First-principles data

## cubic perovskite rubidium magnesium fluoride [Pm-3m], V_F×, supercell of 35 atoms
SCAN results
total magnetization of the cell: 1 Bohr magnetons
highest spin moment of any atom: 0.039 Bohr magnetons